PBEsol predicts that Ir4SbAs3Te4 [Cm, no. 8] has a density of states within about 0.4 eV of the Fermi level of 0.077 states/eV per atom, a highest zone-centre vibration of the computed cell of 259.5 cm⁻¹ and an energy of mixing from IrAsTe and IrSbTe in the Pmn21 structure of 15.60 meV/atom.